DFT results

HSE06-D3(BJ)//r2SCAN+rVV10 run on amorphous SiO₂ with an areal OH density of 4.1 groups/nm², reaction O-H* + SiHCl3 → O-SiHCl2* + HCl (first ligand exchange), 1.45 nm² surface cell (remark: not checked against measurements; one patch of a glass that a learned potential made) finished: adsorption energy before reaction (negative if bound) = -0.78 eV, reaction energy (from the separated reactants to the separated products) = -0.29 eV, reaction energy (from the separated reactants to the separated products, at the best site found) = -0.62 eV, reaction energy (from the separated reactants to the adsorbed products, before desorption) = -0.66 eV, desorption energy of the gaseous product = 0.36 eV
HSE06-D3(BJ)//r2SCAN+rVV10 run on clean Si(001)-2×1 with a single Ge atom at the nearest non-bonded equivalent surface site, reaction BH3(g) → BH2* + H* (dissociative adsorption) at the two atoms of one dimer (bare Si and bare Si), 2.36 nm² surface cell (remark: not checked against measurements) finished: adsorption energy before reaction (negative if bound) = -2.13 eV, reaction energy (from the separated reactants to the product) = -2.06 eV
rev-vdW-DF2//r2SCAN+rVV10 run on Si(100)-(2×1), with one Cl on each dimer atom, etch step (*Si)2(*SiCl)SiCl + H2O(g) → (*Si)2(*SiCl)Si(OH) + HCl(g) (H2O replacing Cl), 1.18 nm² cell (remark: not checked against measurements) finished: adsorption energy before reaction (negative if bound) = -0.34 eV, reaction energy (from the separated reactants to the separated products) = 0.18 eV, reaction energy (from the separated reactants to the adsorbed products, before desorption) = 0.15 eV, desorption energy of the gaseous product = 0.02 eV
r2SCAN+rVV10 run on β-Si3N4(0001) with 6.0 NH2 and 6.0 NH per nm², etch step (*N)2SiF2 + H(g) → (*N)SiF2• + *NH (H• breaking the Si-N back bond, from the N side; once the site has reacted with 1 HF; the site also has a dative bond to *NH2), 1.50 nm² cell (remark: not checked against measurements) finished: adsorption energy before reaction (negative if bound) = -0.08 eV, reaction energy (from the separated reactants to the product, at the best site found) = -0.46 eV
ωB97M-V//r2SCAN+rVV10 with a CCSD(T) cluster correction run on H/Ge(001)-(2×1), reaction SiH4(g) + H* → SiH3* + H2(g) (exchange with a surface group; the molecule's Si atom gives one of its own H atoms to the leaving group, and takes the surface's) at a surface Ge atom, 2.56 nm² surface cell (remark: not checked against measurements) finished: adsorption energy before reaction (negative if bound) = -0.27 eV, reaction energy (from the separated reactants to the separated products) = -0.28 eV, reaction energy (from the separated reactants to the adsorbed products, before desorption) = -0.32 eV, desorption energy of the gaseous product = 0.04 eV